Calculated properties

We ran hybrid DFT (HSE06) on BiNbO4 [Pnc2] and found that its theoretical band gap is 4.06 eV. Experiment gives BiNbO4 (phase not stated) a band gap of 2.6 eV.